Calculations on the dissociation of adsorbed CH2CH2OH into adsorbed CH2CHOH and H on Mo(110) with harmonic transition-state theory on optB88-vdW//rev-vdW-DF2 (remark: the same calculation in rev-vdW-DF2 missed its lab check on barriers) yield a 200 °C forward rate constant, log10(k/s⁻¹) of 9.7, a 300 °C forward rate constant, log10(k/s⁻¹) of 10.2, a 400 °C forward rate constant, log10(k/s⁻¹) of 10.6 and a log10 k_b (s⁻¹ per site, unit coverages) at 300 °C of 5.5.